DFT results

formula  space group  lab value  theory  D_calc [g/cm3]  energy relative to the most stable decomposition products [meV per atom]  cohesive energy [eV/atom]
delta-AlO(OH)  No. 31  density 3.533 g/cm³ (δ)  DFT-r2SCAN  3.53  26  5.37
Na2W2O7  No. 64  -  r2SCAN+rVV10  5.65  7  5.89